Q: What does r2SCAN+rVV10 give for wurtzite GaN with In on 8.33% of the cation sites (stress-free, one quasi-random Ga44In4N48 cell) (remark: not checked against measurements)?
A: The thickness-mode electromechanical coupling coefficient kt² is 1.9 %.